First-principles data

formula	symmetry	method	result
Nb2PdSe2S4	C2/m	r²SCAN+rVV10	principal component of the electric field gradient at the niobium site 5.24 ×10²¹ V/m²; quadrupole asymmetry parameter for niobium 0.80; magnitude of the Nb quadrupole coupling constant 40.6 MHz; highest-frequency Nb NQR line 6.40 MHz; principal component of the electric field gradient at the selenium site -4.49 ×10²¹ V/m²; quadrupole asymmetry parameter for selenium 0.60
CaFeBN	P4/nmm	r²SCAN	principal component of the electric field gradient at the boron site -2.60 ×10²¹ V/m²; quadrupole asymmetry parameter for boron 0.00; magnitude of the B quadrupole coupling constant 2.55 MHz; highest-frequency B NQR line 1.28 MHz; principal component of the electric field gradient at the nitrogen site -2.85 ×10²¹ V/m²; quadrupole asymmetry parameter for nitrogen 0.00
trigonal francium cerium chloride Fr2CeCl6	No. 164	r²SCAN+U	principal component of the electric field gradient at the francium site -0.60 ×10²¹ V/m²; quadrupole asymmetry parameter for francium 0.00; principal component of the electric field gradient at the cerium site 3.46 ×10²¹ V/m²; quadrupole asymmetry parameter for cerium 0.00; principal component of the electric field gradient at the chlorine site 3.95 ×10²¹ V/m²; quadrupole asymmetry parameter for chlorine 0.31
CsCdGaF<sub>6</sub>	Imma	r²SCAN	principal component of the electric field gradient at the gallium site 4.71 ×10²¹ V/m²; quadrupole asymmetry parameter for gallium 0.03; magnitude of the Ga quadrupole coupling constant 19.5 MHz; highest-frequency Ga NQR line 9.75 MHz
Fr<sub>2</sub>KSbBr<sub>6</sub>	Fm-3m	r²SCAN+rVV10	principal component of the electric field gradient at the francium site 0.00 ×10²¹ V/m²; principal component of the electric field gradient at the potassium site 0.00 ×10²¹ V/m²; principal component of the electric field gradient at the antimony site 0.00 ×10²¹ V/m²; principal component of the electric field gradient at the bromine site 21.3 ×10²¹ V/m²; quadrupole asymmetry parameter for bromine 0.00; magnitude of the Br quadrupole coupling constant 159 MHz
RaSrHfZrO<sub>6</sub>	P2<sub>1</sub>/m	r²SCAN	principal component of the electric field gradient at the radium site 4.99 ×10²¹ V/m²; quadrupole asymmetry parameter for radium 0.39; principal component of the electric field gradient at the strontium site -2.49 ×10²¹ V/m²; quadrupole asymmetry parameter for strontium 0.03; magnitude of the Sr quadrupole coupling constant 18.4 MHz; highest-frequency Sr NQR line 3.06 MHz
Y6Sb3AsSe2	C2/m	r²SCAN+rVV10	principal component of the electric field gradient at the arsenic site -1.97 ×10²¹ V/m²; quadrupole asymmetry parameter for arsenic 0.02; magnitude of the As quadrupole coupling constant 14.8 MHz; highest-frequency As NQR line 7.41 MHz; principal component of the electric field gradient at the selenium site -2.66 ×10²¹ V/m²; quadrupole asymmetry parameter for selenium 0.01
RhPd12Ag3	P4/mmm	r²SCAN	principal component of the electric field gradient at the rhodium site -1.38 ×10²¹ V/m²; quadrupole asymmetry parameter for rhodium 0.00
SrCuAs<sub>2</sub>	Cmcm	r²SCAN	principal component of the electric field gradient at the strontium site 1.75 ×10²¹ V/m²; quadrupole asymmetry parameter for strontium 0.13; magnitude of the Sr quadrupole coupling constant 12.9 MHz; highest-frequency Sr NQR line 2.14 MHz; principal component of the electric field gradient at the copper site 1.80 ×10²¹ V/m²; quadrupole asymmetry parameter for copper 0.66
YAu<sub>4</sub>In<sub>3</sub>	R-3m	r²SCAN	principal component of the electric field gradient at the yttrium site 1.31 ×10²¹ V/m²; quadrupole asymmetry parameter for yttrium 0.00
Mg4TaPd5	P4/mmm	r²SCAN	principal component of the electric field gradient at the tantalum site 1.18 ×10²¹ V/m²; quadrupole asymmetry parameter for tantalum 0.00; magnitude of the Ta quadrupole coupling constant 90.5 MHz; highest-frequency Ta NQR line 19.4 MHz
Tl2Zn3TcF12	R-3m	r²SCAN	principal component of the electric field gradient at the thallium site 2.64 ×10²¹ V/m²; quadrupole asymmetry parameter for thallium 0.00; principal component of the electric field gradient at the zinc site 7.26 ×10²¹ V/m²; quadrupole asymmetry parameter for zinc 0.31; magnitude of the Zn quadrupole coupling constant 21.4 MHz; highest-frequency Zn NQR line 6.31 MHz
CuCrTiS<sub>4</sub>	Ima2	r²SCAN	principal component of the electric field gradient at the copper site -1.37 ×10²¹ V/m²; quadrupole asymmetry parameter for copper 0.64; magnitude of the Cu quadrupole coupling constant 7.30 MHz; highest-frequency Cu NQR line 3.89 MHz; principal component of the electric field gradient at the chromium site -1.14 ×10²¹ V/m²; quadrupole asymmetry parameter for chromium 0.84
K<sub>2</sub>Ru(SO<sub>4</sub>)<sub>2</sub>·6H<sub>2</sub>O	P2<sub>1</sub>/c	r²SCAN	principal component of the electric field gradient at the potassium site 0.73 ×10²¹ V/m²; quadrupole asymmetry parameter for potassium 0.43; magnitude of the K quadrupole coupling constant 1.06 MHz; highest-frequency K NQR line 0.548 MHz; principal component of the electric field gradient at the ruthenium site -3.33 ×10²¹ V/m²; quadrupole asymmetry parameter for ruthenium 0.44
C<sub>10</sub>H<sub>15</sub>N<sub>9</sub>Zn	P-1	r²SCAN+rVV10	principal component of the electric field gradient at the zinc site -3.27 ×10²¹ V/m²; quadrupole asymmetry parameter for zinc 0.32; magnitude of the Zn quadrupole coupling constant 9.64 MHz; highest-frequency Zn NQR line 2.84 MHz
Fr2TeBr4Cl2	I4/mmm	r²SCAN+rVV10	principal component of the electric field gradient at the francium site -1.85 ×10²¹ V/m²; quadrupole asymmetry parameter for francium 0.00; principal component of the electric field gradient at the tellurium site 9.69 ×10²¹ V/m²; quadrupole asymmetry parameter for tellurium 0.00; principal component of the electric field gradient at the bromine site 36.8 ×10²¹ V/m²; quadrupole asymmetry parameter for bromine 0.03
RbNaTa<sub>2</sub>O<sub>6</sub>	P4/mmm	r²SCAN	principal component of the electric field gradient at the rubidium site 0.58 ×10²¹ V/m²; quadrupole asymmetry parameter for rubidium 0.00; magnitude of the Rb quadrupole coupling constant 1.86 MHz; highest-frequency Rb NQR line 0.931 MHz; principal component of the electric field gradient at the sodium site -0.063 ×10²¹ V/m²; quadrupole asymmetry parameter for sodium 0.00
yttrium sulfide	Ia-3	r²SCAN+rVV10	principal component of the electric field gradient at the sulfur site -1.26 ×10²¹ V/m²; quadrupole asymmetry parameter for sulfur 0.87; magnitude of the S quadrupole coupling constant 2.11 MHz; highest-frequency S NQR line 1.18 MHz
Y<sub>2</sub>RhIr<sub>3</sub>P<sub>4</sub>	P-4m2	r²SCAN	principal component of the electric field gradient at the yttrium site 0.48 ×10²¹ V/m²; quadrupole asymmetry parameter for yttrium 0.41; principal component of the electric field gradient at the rhodium site -7.47 ×10²¹ V/m²; quadrupole asymmetry parameter for rhodium 0.00
LaSbO<sub>2</sub>Se	Cmcm	r²SCAN	principal component of the electric field gradient at the lanthanum site 4.38 ×10²¹ V/m²; quadrupole asymmetry parameter for lanthanum 0.29; magnitude of the La quadrupole coupling constant 21.8 MHz; highest-frequency La NQR line 4.64 MHz; principal component of the electric field gradient at the antimony site -23.5 ×10²¹ V/m²; quadrupole asymmetry parameter for antimony 0.11
HfZrMoZn	P4mm	r²SCAN	principal component of the electric field gradient at the zinc site -1.87 ×10²¹ V/m²; quadrupole asymmetry parameter for zinc 0.00; magnitude of the Zn quadrupole coupling constant 5.53 MHz; highest-frequency Zn NQR line 1.66 MHz
Sr7Sb3N2	I4/mmm	r²SCAN+rVV10	principal component of the electric field gradient at the nitrogen site 0.56 ×10²¹ V/m²; quadrupole asymmetry parameter for nitrogen 0.00; magnitude of the N quadrupole coupling constant 0.279 MHz; highest-frequency N NQR line 0.209 MHz
NaLiScCl<sub>5</sub>	C2/c	r²SCAN+rVV10	principal component of the electric field gradient at the sodium site -1.16 ×10²¹ V/m²; quadrupole asymmetry parameter for sodium 0.69; magnitude of the Na quadrupole coupling constant 2.93 MHz; highest-frequency Na NQR line 1.58 MHz; principal component of the electric field gradient at the lithium site 0.034 ×10²¹ V/m²; quadrupole asymmetry parameter for lithium 0.11
K3Be2PaO6	P-3m1	r²SCAN	principal component of the electric field gradient at the beryllium site 1.37 ×10²¹ V/m²; quadrupole asymmetry parameter for beryllium 0.00; magnitude of the Be quadrupole coupling constant 1.76 MHz; highest-frequency Be NQR line 0.878 MHz; principal component of the electric field gradient at the protactinium site -17.8 ×10²¹ V/m²; quadrupole asymmetry parameter for protactinium 0.00
Pd<sub>5</sub>Cu<sub>2</sub>Au<sub>5</sub>	C2/m	r²SCAN	principal component of the electric field gradient at the copper site -0.50 ×10²¹ V/m²; quadrupole asymmetry parameter for copper 0.08; magnitude of the Cu quadrupole coupling constant 2.64 MHz; highest-frequency Cu NQR line 1.32 MHz
RbMnAtO<sub>6</sub>	P312	r²SCAN	principal component of the electric field gradient at the rubidium site -6.66 ×10²¹ V/m²; quadrupole asymmetry parameter for rubidium 0.00; magnitude of the Rb quadrupole coupling constant 21.5 MHz; highest-frequency Rb NQR line 10.7 MHz; principal component of the electric field gradient at the manganese site 0.94 ×10²¹ V/m²; quadrupole asymmetry parameter for manganese 0.05
CsScCl<sub>2</sub>F<sub>2</sub>	P4/mmm	r²SCAN+rVV10	principal component of the electric field gradient at the cesium site -4.58 ×10²¹ V/m²; quadrupole asymmetry parameter for cesium 0.00; magnitude of the Cs quadrupole coupling constant 0.380 MHz; highest-frequency Cs NQR line 0.081 MHz; principal component of the electric field gradient at the scandium site 2.82 ×10²¹ V/m²; quadrupole asymmetry parameter for scandium 0.00
BaRuZn<sub>3</sub>	Pm-3m	r²SCAN	principal component of the electric field gradient at the barium site 0.00 ×10²¹ V/m²; principal component of the electric field gradient at the ruthenium site 0.00 ×10²¹ V/m²; principal component of the electric field gradient at the zinc site -9.75 ×10²¹ V/m²; quadrupole asymmetry parameter for zinc 0.00; magnitude of the Zn quadrupole coupling constant 28.8 MHz; highest-frequency Zn NQR line 8.63 MHz
Cs<sub>3</sub>OCl	Pnma	r²SCAN+rVV10	principal component of the electric field gradient at the oxygen site 0.77 ×10²¹ V/m²; quadrupole asymmetry parameter for oxygen 0.95; magnitude of the O quadrupole coupling constant 0.475 MHz; highest-frequency O NQR line 0.127 MHz; principal component of the electric field gradient at the chlorine site -0.86 ×10²¹ V/m²; quadrupole asymmetry parameter for chlorine 0.84
NaTlSe	Pnma	r²SCAN+rVV10	principal component of the electric field gradient at the sodium site -0.58 ×10²¹ V/m²; quadrupole asymmetry parameter for sodium 0.53; magnitude of the Na quadrupole coupling constant 1.46 MHz; highest-frequency Na NQR line 0.763 MHz; principal component of the electric field gradient at the thallium site -5.41 ×10²¹ V/m²; quadrupole asymmetry parameter for thallium 0.31
Sc<sub>4</sub>Rh<sub>2</sub>Ga	R-3m	r²SCAN	principal component of the electric field gradient at the rhodium site 0.56 ×10²¹ V/m²; quadrupole asymmetry parameter for rhodium 0.00; principal component of the electric field gradient at the gallium site -1.30 ×10²¹ V/m²; quadrupole asymmetry parameter for gallium 0.00; magnitude of the Ga quadrupole coupling constant 5.36 MHz; highest-frequency Ga NQR line 2.68 MHz
Mg<sub>2</sub>Ag<sub>2</sub>Au<sub>3</sub>	C2/m	r²SCAN	principal component of the electric field gradient at the magnesium site 0.42 ×10²¹ V/m²; quadrupole asymmetry parameter for magnesium 0.71; magnitude of the Mg quadrupole coupling constant 2.01 MHz; highest-frequency Mg NQR line 0.559 MHz; principal component of the electric field gradient at the silver site -3.62 ×10²¹ V/m²; quadrupole asymmetry parameter for silver 0.16